CaC2-type lutetium dicarbide in I4/mmm, no. 139 | r²SCAN | magnetic moment per atom: 0.0 μB per atom
Tl2Ba2W3O12 in P1 | PBEsol | calculated min. direct gap: 3.95 eV
Re5MnB2 in Amm2 | r²SCAN | cell volume per atom: 12 Å3/atom
Na2WTcO6 in Fm-3m | r²SCAN+U | cell volume per atom: 12 Å3/atom